Relaxed structures from a DFT study of W on Si's site near the interface of Si4O5N2 on Si(001)

They can include metastable forms and reference structures, such as a clean host or a free molecule. Learned potentials proposed many of the starting structures, and made any amorphous part.

A periodic cell (H6N22O54Si153W, charge +2), relaxed in r2SCAN:
236
Lattice="11.5491 0 0 0 11.5491 0 -0.5436 -0.5228 28.8671" pbc="T T T"
O 10.891 7.305 0.183
O 3.286 11.322 0.326
O 0.379 11.355 0.32
Si 2.199 3.178 0.373
O 4.972 6.009 0.536
Si 10.282 11.383 0.524
Si 4.514 7.562 0.61
Si 4.938 11.237 0.617
Si 9.217 3.748 0.708
O 1.51 4.721 0.652
Si 5.227 3.246 0.791
Si 9.427 7.453 1.014
Si 2.228 7.775 1.003
Si 1.834 11.35 1.137
O 5.536 8.045 1.784
Si 9.485 1.707 1.885
Si 5.352 5.23 1.978
Si 1.616 5.783 2.034
Si 9.519 9.57 1.99
Si 5.493 1.438 2.124
Si 1.81 1.82 2.243
Si 9.29 5.53 2.245
Si 5.513 9.631 2.268
Si 1.788 9.497 2.459
Si 7.535 1.691 3.324
Si 11.316 1.88 3.421
Si 3.536 5.531 3.45
Si 7.276 5.595 3.395
Si 7.573 9.639 3.401
Si 11.29 5.607 3.472
Si 11.293 9.477 3.549
Si 3.701 1.733 3.612
Si 3.692 9.556 3.753
Si 7.446 3.655 4.739
Si 7.445 7.594 4.703
Si 11.333 -0.079 4.805
Si 3.646 3.689 4.904
Si 11.342 3.723 4.868
Si 3.641 7.489 4.855
Si 11.297 7.534 4.859
Si 7.543 11.453 4.854
Si 3.619 11.451 5.044
Si 9.445 -0.097 6.212
Si 1.709 3.686 6.244
Si 5.595 3.68 6.215
Si 9.371 3.711 6.165
Si 1.699 7.531 6.196
Si 5.586 7.54 6.177
Si 9.344 7.538 6.158
Si 5.62 11.431 6.241
Si 1.648 -0.107 6.256
Si 1.685 9.478 7.537
Si 5.572 9.472 7.549
Si 9.411 9.486 7.523
Si 1.696 1.785 7.618
Si 5.59 1.778 7.6
Si 9.42 1.806 7.578
Si 1.718 5.629 7.587
Si 5.615 5.626 7.56
Si 9.389 5.633 7.551
Si 3.651 1.761 8.929
Si 7.505 1.771 8.948
Si 3.67 5.637 8.926
Si 11.329 5.634 8.933
Si 3.619 9.498 8.879
Si 7.499 9.496 8.909
Si 11.332 9.486 8.906
Si 11.336 1.785 8.961
Si 7.504 5.633 8.954
Si -0.194 -0.158 10.312
Si 3.64 -0.163 10.287
Si 7.497 -0.153 10.318
Si -0.192 3.7 10.299
Si 3.666 3.683 10.268
Si 7.501 3.689 10.283
Si -0.188 7.59 10.277
Si 3.64 7.6 10.262
Si 7.511 7.589 10.28
Si 9.421 3.65 11.62
Si 1.755 3.664 11.642
Si 5.581 3.692 11.634
Si 9.447 7.613 11.627
Si 5.567 7.669 11.613
Si 1.746 -0.166 11.689
Si 5.547 -0.153 11.667
Si 9.435 -0.152 11.678
Si 1.732 7.566 11.663
Si 9.469 5.621 12.841
Si 5.527 5.703 12.848
Si 5.557 1.765 13.02
Si 1.751 5.593 12.966
Si 1.741 1.759 13.061
Si 9.434 1.764 13.052
Si 1.795 9.471 13.086
Si 5.608 9.53 13.114
Si 9.44 9.5 13.074
Si 7.506 5.783 14.044
Si -0.22 5.448 14.244
Si 3.692 5.676 14.315
Si -0.19 1.713 14.436
Si 7.478 1.73 14.382
Si 3.672 1.817 14.44
Si -0.162 9.433 14.405
Si 3.709 9.464 14.531
Si 7.554 9.629 14.517
Si 7.33 3.865 15.287
Si -0.123 7.372 15.523
Si 7.526 7.553 15.595
Si -0.179 -0.222 15.818
Si 3.75 -0.096 15.818
Si -0.256 3.621 15.822
Si 3.623 3.809 15.753
Si 3.739 7.477 15.875
Si 7.641 -0.01 16.054
Si 9.083 3.864 16.737
Si 5.637 4.444 16.816
Si 9.491 7.085 16.768
Si 1.689 6.879 16.919
Si 1.762 0.19 17.019
H 1.743 1.689 17.032
Si 5.783 6.799 16.96
Si 1.709 4.375 17.056
Si 5.608 -0.044 17.302
N 9.301 5.429 17.41
Si 9.696 -0.02 17.497
O 8.335 2.757 17.767
O 1.382 7.833 18.229
O 5.396 10.11 18.206
N 5.694 1.343 18.419
O 6.076 3.951 18.359
N 9.782 7.634 18.407
O 1.98 3.719 18.546
O 6.288 6.973 18.521
O 9.487 10.243 18.47
O 10.251 1.128 18.574
Si 6.943 2.597 18.607
Si 9.72 6.008 18.941
Si 1.874 -0.049 19.348
Si 9.4 8.935 19.413
O 11.149 5.444 19.467
Si 4.455 9.94 19.544
N 3.591 -0.1 19.605
O 3.443 8.665 19.555
Si 1.836 8.371 19.675
Si 4.579 1.322 19.767
Si 7.153 7.06 19.889
N 1.076 1.487 19.962
Si 1.95 3.041 20.02
N 7.818 8.661 20.021
N 1.212 9.989 20.03
Si 10.902 1.321 20.066
O 7.469 2.31 20.107
N 8.509 5.924 20.129
N 3.522 2.533 20.543
O 1.384 7.105 20.683
O 7.603 -0.306 20.832
Si 0.481 5.702 20.809
O 10.393 9.009 20.75
O 5.434 9.713 20.815
O 10.639 -0.013 20.937
O 10.218 2.493 20.977
O 1.358 4.297 20.978
H 6.179 6.83 20.957
Si 7.037 9.745 21.069
Si -0.077 10.173 21.147
Si 7.097 1.187 21.236
N 5.413 1.168 21.324
Si 9.047 5.644 21.723
Si 3.921 1.623 22.031
N 10.786 5.865 22.041
H 2.932 0.543 22.064
Si 9.289 2.685 22.308
O 8.66 4.166 22.256
O 8.043 1.651 22.477
O 8.154 6.684 22.593
O 7.329 9.266 22.61
O 0.58 10.309 22.642
Si 7.264 7.813 23.31
O 5.682 7.39 23.378
O 4.007 2.044 23.61
O 10.177 2.528 23.675
Si 10.981 6.18 23.715
H 1.312 4.777 23.759
O 10.817 7.762 24.076
Si 1.058 10.862 24.095
O 2.561 -0.097 24.309
H 7.08 4.432 24.309
N 0.89 5.489 24.345
O 3.255 8.101 24.316
O 0.096 0.537 24.543
O 9.707 5.54 24.513
Si 4.73 7.512 24.673
Si 3.626 1.014 24.837
Si 10.551 1.621 24.938
N 7.874 7.762 24.923
N 0.907 9.496 25.114
N 7.128 4.976 25.161
Si 8.411 6.103 25.311
Si 10.925 8.794 25.322
O 4.937 0.261 25.409
O 4.582 6.025 25.381
O 9.817 9.959 25.42
Si 2.244 8.548 25.521
O 9.289 0.953 25.684
N 5.403 8.62 25.807
O 3.028 1.952 26.022
Si 1.414 5.626 25.964
Si 7.083 8.84 26.021
N 7.297 10.565 26.019
O -0.308 2.617 26.116
Si 5.748 5.162 26.149
O 1.913 7.118 26.246
Si 8.92 11.024 26.263
O 2.318 4.364 26.52
Si 5.948 -0.08 26.644
O 2.997 9.448 26.616
O 10.888 7.982 26.724
N 5.117 3.676 26.76
Si 3.454 3.224 26.941
N 8.878 6.156 26.956
N 0.072 5.402 27.064
Si 4.476 9.118 27.15
O 6.508 1.306 27.274
O 6.293 6.012 27.436
Si 10.429 6.614 27.441
O 7.458 8.383 27.545
W -0.038 3.591 27.625
Si 6.134 2.764 27.898
N 5.117 10.545 27.881
O 9.218 10.994 27.858
Si 7.614 6.802 27.95
O 4.351 7.885 28.17
O 7.555 3.414 28.387
H 1.122 7.508 28.533
N 3.234 2.782 28.611
O 10.092 3.279 28.644

A periodic cell (H6N22O54Si153W, charge +1, net moment 1 μB), relaxed in r2SCAN:
236
Lattice="11.5491 0 0 0 11.5491 0 -0.5436 -0.5228 28.8671" pbc="T T T"
O 10.94 7.288 0.157
O 0.369 11.269 0.341
Si 2.091 3.9 0.37
O 3.252 11.276 0.359
Si 10.278 11.361 0.544
O 5.194 6.047 0.568
Si 4.59 7.547 0.636
Si 4.904 11.258 0.642
Si 9.23 3.689 0.734
Si 5.103 3.334 0.752
O 1.573 2.522 1.038
Si 9.479 7.412 1.006
Si 2.297 7.548 1.028
Si 1.808 11.184 1.186
O 5.571 8.09 1.813
Si 9.454 1.658 1.937
Si 5.466 5.24 2.015
Si 9.529 9.528 1.993
Si 5.374 1.505 2.096
Si 1.807 5.543 2.079
Si 9.381 5.484 2.239
Si 5.522 9.669 2.299
Si 1.67 1.572 2.391
Si 1.798 9.299 2.429
Si 7.458 1.681 3.307
Si 7.377 5.574 3.421
Si 7.59 9.623 3.419
Si 11.394 5.515 3.453
Si 3.673 5.561 3.524
Si 11.31 9.395 3.55
Si 3.622 1.738 3.64
Si 11.227 1.758 3.553
Si 3.681 9.542 3.755
Si 7.474 7.577 4.721
Si 7.461 3.626 4.755
Si 11.328 7.448 4.848
Si 3.671 3.686 4.933
Si 11.341 3.667 4.9
Si 3.689 7.501 4.904
Si 7.517 11.444 4.857
Si 11.301 11.355 4.873
Si 3.601 11.437 5.051
Si 5.613 3.656 6.237
Si 9.376 3.681 6.191
Si 1.718 7.506 6.206
Si 5.626 7.528 6.212
Si 9.375 7.496 6.162
Si 9.409 11.397 6.244
Si 1.72 3.667 6.259
Si 1.643 11.403 6.282
Si 5.602 11.393 6.25
Si 9.401 9.437 7.545
Si 5.601 1.745 7.607
Si 1.705 1.759 7.627
Si 9.429 1.768 7.591
Si 1.722 5.607 7.602
Si 5.625 5.603 7.579
Si 9.386 5.604 7.571
Si 1.69 9.445 7.557
Si 5.586 9.453 7.578
Si 3.659 1.735 8.935
Si 3.675 5.615 8.937
Si 11.33 5.616 8.943
Si 3.624 9.468 8.895
Si 7.504 9.463 8.94
Si 11.332 9.466 8.916
Si 7.512 1.74 8.958
Si 11.345 1.763 8.971
Si 7.507 5.612 8.977
Si -0.19 -0.177 10.321
Si 3.645 -0.186 10.294
Si 7.507 -0.177 10.333
Si -0.19 3.68 10.305
Si 3.669 3.658 10.273
Si 7.504 3.661 10.289
Si -0.192 7.572 10.287
Si 3.641 7.576 10.277
Si 7.507 7.562 10.307
Si 1.758 3.645 11.643
Si 9.422 3.631 11.624
Si 5.584 3.67 11.637
Si 5.564 7.647 11.63
Si 9.447 7.597 11.642
Si 1.751 -0.182 11.694
Si 5.551 -0.173 11.671
Si 9.443 -0.166 11.69
Si 1.729 7.548 11.671
Si 9.469 5.602 12.846
Si 5.527 5.679 12.853
Si 5.558 1.747 13.021
Si 1.747 5.574 12.968
Si 1.741 1.745 13.065
Si 9.436 1.751 13.06
Si 1.794 9.457 13.089
Si 5.607 9.516 13.121
Si 9.441 9.488 13.084
Si 7.505 5.769 14.044
Si -0.223 5.429 14.245
Si 3.689 5.659 14.311
Si -0.19 1.704 14.44
Si 7.476 1.72 14.384
Si 3.674 1.806 14.437
Si -0.16 9.421 14.407
Si 3.708 9.456 14.532
Si 7.551 9.624 14.521
Si 7.326 3.854 15.287
Si -0.126 7.357 15.516
Si 7.522 7.546 15.588
Si -0.18 -0.231 15.817
Si 3.75 -0.102 15.816
Si -0.262 3.609 15.831
Si 3.616 3.798 15.751
Si 3.737 7.466 15.863
Si 7.635 -0.013 16.059
Si 9.073 3.857 16.738
Si 5.627 4.444 16.805
Si 9.486 7.08 16.756
Si 5.776 6.798 16.949
Si 1.69 6.865 16.903
Si 1.762 0.203 17.006
H 1.742 1.701 17.006
Si 1.705 4.367 17.053
Si 5.601 -0.037 17.308
N 9.284 5.427 17.402
Si 9.693 -0.023 17.488
O 8.321 2.757 17.774
O 1.394 7.834 18.203
O 5.388 10.118 18.212
N 5.676 1.351 18.426
O 6.058 3.962 18.353
N 9.777 7.635 18.394
O 1.982 3.723 18.548
O 6.269 6.987 18.511
O 9.487 10.242 18.46
O 10.245 1.121 18.568
Si 6.922 2.609 18.606
Si 9.702 6.011 18.93
Si 1.865 -0.038 19.33
O 11.133 5.442 19.447
Si 9.397 8.934 19.401
N 3.578 -0.095 19.611
Si 1.833 8.378 19.649
O 3.442 8.671 19.558
Si 4.449 9.948 19.551
Si 4.561 1.329 19.778
Si 7.136 7.079 19.878
N 1.064 1.494 19.954
Si 1.936 3.049 20.023
N 7.811 8.677 20.004
N 1.196 9.993 19.976
Si 10.89 1.32 20.062
O 7.433 2.344 20.113
N 8.486 5.941 20.113
N 3.506 2.542 20.555
O 1.374 7.113 20.654
O 10.394 9.01 20.735
O 7.59 -0.277 20.794
Si 0.462 5.718 20.788
O 5.434 9.725 20.817
O 10.649 -0.013 20.944
O 10.184 2.496 20.944
H 6.162 6.853 20.947
O 1.334 4.309 20.97
Si 7.042 9.771 21.053
Si -0.065 10.168 21.124
Si 7.074 1.206 21.23
N 5.393 1.171 21.332
Si 9.027 5.677 21.709
N 10.762 5.918 22.003
H 2.919 0.555 22.079
Si 3.908 1.636 22.05
O 8.639 4.193 22.222
Si 9.26 2.708 22.28
O 8.015 1.673 22.466
O 8.145 6.728 22.574
O 7.368 9.318 22.593
O 0.662 10.262 22.584
Si 7.28 7.871 23.308
O 5.692 7.486 23.364
O 4.002 2.067 23.625
O 10.143 2.56 23.631
H 1.291 4.836 23.659
Si 10.978 6.249 23.671
Si 1.059 10.879 24.043
O 10.803 7.82 24.074
N 0.909 5.576 24.235
O 2.529 -0.027 24.333
H 7.138 4.444 24.292
O 3.284 8.174 24.309
O -0.002 0.495 24.352
O 9.717 5.585 24.467
Si 4.755 7.577 24.674
Si 3.621 1.055 24.875
Si 10.56 1.633 24.872
N 7.882 7.807 24.919
N 7.165 5.011 25.129
N 0.914 9.544 25.095
O 4.637 6.081 25.347
Si 8.434 6.146 25.288
Si 10.933 8.846 25.328
O 4.926 0.268 25.419
O 9.812 9.994 25.439
Si 2.254 8.602 25.507
O 9.311 0.989 25.681
Si 1.45 5.671 25.849
N 5.42 8.658 25.835
O -0.159 2.572 25.935
Si 7.101 8.879 26.041
N 7.301 10.605 26.046
O 3.076 1.991 26.081
Si 5.786 5.197 26.117
O 1.895 7.169 26.191
Si 8.927 -0.475 26.282
O 2.479 4.497 26.261
O 3.002 9.472 26.626
Si 5.934 -0.056 26.668
N 5.155 3.721 26.73
O 10.914 8.048 26.738
Si 3.461 3.353 26.896
N 0.084 5.427 26.935
N 8.926 6.189 26.925
Si 4.475 9.139 27.176
O 6.48 1.333 27.297
W -0.247 3.648 27.446
O 6.341 6.056 27.39
Si 10.478 6.653 27.41
O 7.507 8.405 27.553
Si 6.092 2.794 27.913
Si 7.663 6.817 27.938
N 5.102 10.569 27.907
O 9.223 11.042 27.878
O 4.35 7.903 28.194
O 7.509 3.4 28.472
H 1.216 7.249 28.54
N 3.131 3.147 28.585
O 10.058 3.107 28.62

A periodic cell (H6N22O54Si153W), relaxed in r2SCAN:
236
Lattice="11.5491 0 0 0 11.5491 0 -0.5436 -0.5228 28.8671" pbc="T T T"
O 10.963 7.27 0.151
Si 2.055 3.89 0.309
O 0.373 11.258 0.359
O 3.26 11.267 0.369
Si 10.283 11.359 0.547
O 5.242 6.058 0.581
Si 4.607 7.544 0.647
Si 4.91 11.264 0.647
Si 5.09 3.354 0.742
Si 9.26 3.639 0.717
O 1.65 2.497 1.042
Si 9.507 7.388 0.995
Si 2.314 7.509 1.046
Si 1.815 11.177 1.198
O 5.584 8.1 1.823
Si 9.439 1.636 1.962
Si 5.487 5.238 2.025
Si 9.547 9.509 1.986
Si 5.37 1.521 2.092
Si 1.853 5.489 2.088
Si 9.419 5.452 2.218
Si 5.537 9.677 2.306
Si 1.688 1.573 2.393
Si 1.819 9.281 2.426
Si 7.451 1.666 3.319
Si 11.43 5.512 3.444
Si 7.415 5.561 3.409
Si 7.61 9.616 3.418
Si 11.237 1.757 3.548
Si 3.695 5.575 3.539
Si 11.329 9.389 3.546
Si 3.633 1.736 3.653
Si 3.695 9.542 3.761
Si 7.498 7.566 4.715
Si 7.476 3.619 4.754
Si 11.346 7.44 4.843
Si 3.693 3.691 4.935
Si 11.356 3.668 4.895
Si 3.719 7.505 4.917
Si 7.525 11.432 4.864
Si 11.318 11.354 4.867
Si 3.619 11.435 5.059
Si 5.631 3.653 6.239
Si 9.393 3.678 6.189
Si 1.737 7.506 6.204
Si 5.654 7.529 6.218
Si 9.396 7.495 6.16
Si 9.425 11.395 6.241
Si 1.736 3.665 6.254
Si 1.656 11.4 6.282
Si 5.617 11.383 6.26
Si 9.417 9.436 7.545
Si 5.619 1.741 7.608
Si 1.72 1.759 7.624
Si 9.445 1.766 7.59
Si 1.737 5.606 7.598
Si 5.642 5.602 7.579
Si 9.4 5.602 7.568
Si 1.705 9.443 7.558
Si 5.608 9.447 7.589
Si 3.675 1.732 8.933
Si 3.69 5.613 8.934
Si 11.345 5.614 8.94
Si 3.639 9.464 8.896
Si 7.524 9.464 8.945
Si 11.347 9.465 8.916
Si 7.529 1.738 8.959
Si 11.361 1.762 8.969
Si 7.523 5.611 8.977
Si -0.175 -0.178 10.32
Si 7.524 -0.177 10.337
Si -0.176 3.679 10.303
Si 3.683 3.657 10.271
Si 7.519 3.66 10.289
Si -0.179 7.571 10.285
Si 3.654 7.572 10.276
Si 7.522 7.561 10.308
Si 3.659 11.361 10.293
Si 1.771 3.645 11.641
Si 9.437 3.631 11.624
Si 5.597 3.67 11.636
Si 5.576 7.646 11.628
Si 9.461 7.596 11.642
Si 1.764 -0.183 11.693
Si 5.565 -0.173 11.671
Si 9.459 -0.165 11.692
Si 1.741 7.546 11.668
Si 9.482 5.602 12.846
Si 5.538 5.679 12.853
Si 5.569 1.747 13.021
Si 1.758 5.573 12.967
Si 1.752 1.745 13.063
Si 9.449 1.752 13.06
Si 1.806 9.454 13.086
Si 5.619 9.515 13.12
Si 9.453 9.487 13.083
Si 7.518 5.77 14.042
Si -0.211 5.428 14.247
Si 3.699 5.661 14.309
Si -0.178 1.705 14.44
Si 7.487 1.721 14.382
Si 3.683 1.807 14.436
Si -0.147 9.419 14.405
Si 3.718 9.456 14.53
Si 7.562 9.624 14.519
Si 7.337 3.856 15.284
Si -0.116 7.357 15.517
Si 7.535 7.546 15.587
Si 3.623 3.8 15.748
Si -0.171 -0.234 15.812
Si 3.755 -0.102 15.814
Si -0.253 3.608 15.833
Si 3.746 7.467 15.864
Si 7.641 -0.013 16.056
Si 9.081 3.859 16.739
Si 5.634 4.448 16.797
Si 9.497 7.08 16.759
Si 5.787 6.8 16.947
Si 1.699 6.87 16.906
Si 1.767 0.199 17.008
H 1.748 1.697 17.004
Si 1.713 4.37 17.055
Si 5.604 -0.036 17.304
N 9.294 5.428 17.404
Si 9.7 -0.027 17.48
O 8.323 2.757 17.769
O 1.401 7.843 18.202
O 5.393 10.118 18.208
O 6.061 3.965 18.345
N 5.674 1.355 18.416
N 9.789 7.637 18.394
O 10.256 1.121 18.549
O 1.993 3.721 18.545
O 6.284 6.985 18.507
O 9.495 10.24 18.453
Si 6.922 2.61 18.597
Si 9.712 6.012 18.934
Si 1.868 -0.038 19.333
O 11.145 5.446 19.445
Si 9.406 8.936 19.402
Si 4.455 9.95 19.549
N 3.582 -0.095 19.603
O 3.447 8.674 19.555
Si 1.837 8.382 19.653
Si 4.562 1.331 19.774
N 1.067 1.496 19.948
Si 7.147 7.079 19.878
Si 10.891 1.324 20.05
Si 1.94 3.05 20.023
N 7.817 8.679 19.997
N 1.201 9.996 19.984
O 7.427 2.348 20.103
N 8.497 5.944 20.113
N 3.509 2.541 20.552
O 1.384 7.114 20.651
O 10.4 9.018 20.736
O 7.592 -0.272 20.773
Si 0.466 5.721 20.795
O 5.442 9.726 20.811
O 10.646 -0.009 20.927
O 10.171 2.503 20.91
H 6.164 6.854 20.938
O 1.339 4.309 20.965
Si 7.051 9.775 21.049
Si -0.062 10.178 21.135
Si 7.074 1.206 21.22
N 5.394 1.165 21.321
Si 9.036 5.684 21.717
N 10.769 5.928 22.002
H 2.922 0.552 22.071
Si 3.913 1.63 22.051
O 8.642 4.195 22.207
Si 9.263 2.707 22.264
O 8.011 1.678 22.45
O 8.142 6.746 22.555
O 7.385 9.332 22.585
O 0.657 10.29 22.591
Si 7.288 7.885 23.31
O 5.699 7.516 23.353
O 4.018 2.06 23.619
O 10.158 2.534 23.587
H 1.257 4.793 23.683
Si 10.994 6.252 23.681
O 10.817 7.82 24.089
Si 1.053 10.899 24.064
N 0.927 5.585 24.223
O 2.535 -0.018 24.328
H 7.166 4.428 24.301
O 3.303 8.202 24.299
O 0.002 0.513 24.383
O 9.708 5.587 24.433
Si 4.767 7.592 24.672
Si 3.628 1.058 24.881
Si 10.56 1.67 24.888
N 7.887 7.815 24.915
N 7.178 5.018 25.122
N 0.921 9.552 25.098
O 4.665 6.095 25.333
Si 8.447 6.151 25.285
O 4.934 0.264 25.419
Si 10.947 8.844 25.352
Si 2.266 8.611 25.501
O 9.82 9.99 25.45
O 9.297 0.986 25.655
N 5.43 8.665 25.843
O -0.239 2.66 25.904
Si 1.464 5.668 25.852
Si 7.112 8.883 26.049
O 3.093 2 26.076
Si 5.8 5.201 26.113
N 7.308 10.608 26.053
O 2.555 4.535 26.206
O 1.917 7.177 26.167
Si 8.937 -0.467 26.281
O 3.013 9.479 26.624
Si 5.941 -0.054 26.673
N 5.173 3.726 26.727
O 10.928 8.049 26.758
Si 3.465 3.371 26.888
N 0.125 5.435 26.922
N 8.944 6.21 26.909
Si 4.482 9.14 27.183
O 6.479 1.335 27.306
O 6.359 6.066 27.381
Si 10.517 6.617 27.398
W -0.28 3.662 27.512
O 7.517 8.41 27.56
O 9.233 -0.499 27.881
Si 6.1 2.803 27.917
Si 7.687 6.817 27.929
N 5.109 10.571 27.914
O 4.355 7.91 28.206
O 7.521 3.395 28.48
N 3.137 3.18 28.575
H 1.249 7.227 28.555
O 10.074 2.888 28.655

A periodic cell (H6N22O54Si153W, charge -1, net moment 1 μB), relaxed in r2SCAN:
236
Lattice="11.5491 0 0 0 11.5491 0 -0.5436 -0.5228 28.8671" pbc="T T T"
O 10.618 3.831 0.019
O 10.908 7.363 0.131
O 0.494 11.232 0.193
Si 10.409 11.136 0.292
O 3.337 11.331 0.313
Si 2.045 3.65 0.5
O 5.121 6.051 0.574
Si 4.555 7.567 0.643
Si 4.976 11.274 0.627
O 9.677 0.919 0.847
Si 5.127 3.305 0.792
Si 9.182 3.896 0.789
Si 9.47 7.476 1.003
Si 2.261 7.619 1.033
Si 1.875 11.359 1.102
O 5.567 8.102 1.802
Si 5.426 5.254 2.022
Si 1.776 5.548 2.029
Si 9.591 9.569 1.963
Si 5.411 1.5 2.137
Si 1.732 1.894 2.126
Si 9.365 1.966 2.081
Si 9.341 5.627 2.306
Si 5.552 9.683 2.283
Si 1.841 9.458 2.401
Si 7.422 1.75 3.4
Si 7.327 5.656 3.439
Si 7.626 9.689 3.386
Si 11.317 1.893 3.454
Si 3.622 5.593 3.512
Si 11.396 5.595 3.451
Si 11.358 9.475 3.53
Si 3.579 1.764 3.578
Si 3.71 9.587 3.749
Si 7.474 7.654 4.726
Si 11.339 -0.082 4.803
Si 7.441 3.71 4.789
Si 11.351 7.526 4.839
Si 7.523 -0.07 4.876
Si 3.659 3.705 4.905
Si 11.363 3.739 4.888
Si 3.691 7.539 4.89
Si 3.605 -0.06 5.03
Si 9.393 7.553 6.149
Si 9.449 -0.088 6.209
Si 5.588 3.706 6.242
Si 9.389 3.726 6.18
Si 1.73 7.558 6.208
Si 5.621 7.589 6.211
Si 1.649 -0.104 6.263
Si 5.598 -0.113 6.25
Si 1.729 3.712 6.258
Si 9.427 9.496 7.522
Si 1.712 1.797 7.617
Si 5.603 1.788 7.605
Si 9.438 1.813 7.58
Si 1.735 5.653 7.597
Si 5.619 5.654 7.572
Si 9.408 5.652 7.554
Si 1.698 9.493 7.555
Si 5.577 9.502 7.583
Si 3.662 1.765 8.934
Si 7.52 1.772 8.949
Si 11.344 5.647 8.94
Si 3.681 5.656 8.943
Si 3.625 9.504 8.907
Si 7.519 9.507 8.916
Si 11.342 9.498 8.916
Si 11.352 1.791 8.964
Si 7.518 5.645 8.956
Si 3.65 -0.154 10.304
Si -0.183 -0.147 10.322
Si 7.516 -0.148 10.327
Si -0.177 3.706 10.303
Si 3.677 3.688 10.273
Si 7.516 3.694 10.279
Si -0.18 7.6 10.286
Si 3.647 7.607 10.289
Si 7.522 7.597 10.286
Si 9.432 3.649 11.619
Si 1.767 3.662 11.645
Si 5.596 3.69 11.631
Si 9.455 7.616 11.633
Si 5.583 7.667 11.622
Si 1.754 -0.164 11.698
Si 5.562 -0.156 11.67
Si 9.449 -0.148 11.689
Si 1.736 7.566 11.675
Si 9.48 5.619 12.841
Si 5.544 5.696 12.85
Si 5.57 1.763 13.017
Si 1.757 5.589 12.972
Si 1.751 1.759 13.069
Si 9.444 1.765 13.06
Si 1.802 9.471 13.091
Si 5.62 9.53 13.121
Si 9.449 9.5 13.083
Si 7.519 5.77 14.051
Si -0.214 5.434 14.249
Si 3.705 5.666 14.311
Si -0.182 1.707 14.444
Si 7.484 1.722 14.388
Si 3.688 1.81 14.438
Si -0.152 9.424 14.412
Si 3.717 9.456 14.533
Si 7.562 9.622 14.527
Si 7.335 3.853 15.294
Si -0.117 7.358 15.524
Si 7.533 7.543 15.598
Si 3.633 3.798 15.75
Si -0.178 -0.23 15.824
Si 3.761 -0.102 15.816
Si -0.251 3.609 15.833
Si 3.749 7.466 15.871
Si 7.645 -0.02 16.063
Si 9.084 3.846 16.743
Si 5.64 4.434 16.816
Si 9.496 7.071 16.764
Si 1.702 6.848 16.9
Si 1.771 0.191 17.008
H 1.744 1.688 17.03
Si 5.79 6.784 16.955
Si 1.719 4.355 17.052
Si 5.609 -0.056 17.308
N 9.295 5.416 17.407
Si 9.698 -0.037 17.503
O 8.333 2.748 17.79
O 1.4 7.802 18.212
O 5.396 10.095 18.213
N 5.688 1.324 18.439
O 6.067 3.936 18.366
N 9.79 7.615 18.408
O 2.003 3.691 18.543
O 6.289 6.966 18.52
O 9.495 10.222 18.473
O 10.244 1.099 18.597
Si 6.934 2.584 18.617
Si 9.719 5.988 18.936
Si 1.876 -0.07 19.328
O 11.15 5.415 19.445
Si 9.41 8.913 19.414
N 3.589 -0.127 19.619
O 3.45 8.638 19.563
Si 4.458 9.917 19.551
Si 1.839 8.343 19.656
Si 4.574 1.296 19.79
Si 7.157 7.045 19.886
N 1.076 1.463 19.958
Si 1.952 3.015 20.018
N 7.825 8.645 20.019
N 1.205 9.961 19.971
Si 10.903 1.29 20.086
O 7.446 2.302 20.122
N 8.505 5.904 20.119
N 3.517 2.507 20.561
O 1.376 7.078 20.663
O 10.409 8.982 20.746
O 7.596 -0.318 20.82
Si 0.47 5.672 20.797
O 5.441 9.69 20.817
H 6.175 6.815 20.947
O 10.669 -0.048 20.962
O 10.202 2.459 20.98
O 1.355 4.271 20.963
Si 7.047 9.728 21.072
Si -0.043 10.133 21.136
Si 7.086 1.169 21.247
N 5.403 1.142 21.347
Si 9.033 5.622 21.721
N 10.772 5.812 22.013
H 2.931 0.515 22.083
Si 3.912 1.602 22.064
O 8.625 4.142 22.23
Si 9.276 2.669 22.319
O 8.03 1.629 22.483
O 8.138 6.682 22.562
O 7.351 9.258 22.608
O 0.71 10.219 22.576
Si 7.264 7.804 23.318
O 5.674 7.422 23.361
O 3.986 2.043 23.633
O 10.151 2.536 23.671
Si 10.994 6.132 23.691
H 1.283 4.691 23.782
O 10.87 7.726 23.968
Si 1.077 10.837 24.049
O 0.024 0.47 24.297
H 7.098 4.373 24.327
N 0.896 5.464 24.308
O 3.263 8.119 24.306
O 2.549 -0.072 24.351
O 9.688 5.54 24.473
Si 4.732 7.521 24.675
Si 3.622 1.033 24.898
Si 10.592 1.583 24.899
N 7.856 7.734 24.926
N 0.902 9.493 25.084
O 9.781 9.894 25.115
N 7.132 4.946 25.158
Si 10.922 8.758 25.215
Si 8.409 6.075 25.32
O 4.958 0.274 25.412
O 4.62 6.031 25.353
Si 2.238 8.549 25.515
O 9.325 0.875 25.628
N 5.394 8.622 25.816
O -0.153 2.441 26.007
Si 1.405 5.609 25.952
Si 7.071 8.822 26.033
N 7.308 10.547 25.993
O 3.06 1.954 26.101
Si 8.973 10.913 26.102
Si 5.751 5.146 26.151
O 1.88 7.127 26.199
O 2.489 4.469 26.34
Si 5.981 -0.067 26.65
O 10.832 7.961 26.618
O 2.994 9.452 26.608
N 5.12 3.678 26.779
Si 3.424 3.294 26.978
N 0.081 5.378 27.028
N 8.886 6.129 26.952
Si 4.469 9.132 27.163
O 6.522 1.321 27.295
O 6.303 6.031 27.406
Si 10.464 6.581 27.396
O 7.459 8.368 27.547
W -0.184 3.513 27.563
O 9.462 10.575 27.597
Si 6.106 2.773 27.94
N 5.14 10.555 27.875
Si 7.634 6.785 27.952
O 4.342 7.91 28.194
O 7.495 3.462 28.458
H 1.199 7.356 28.543
N 3.123 3.004 28.664
